[GGA-PBEsol] Al3 Zr2, thin (110)-oriented layer, roughly 9 Å in thickness, corresponding to a {210} face of the cubic parent: D(E) averaged from about 0.2 eV below to about 0.2 eV above EF = 0.792 states/eV per atom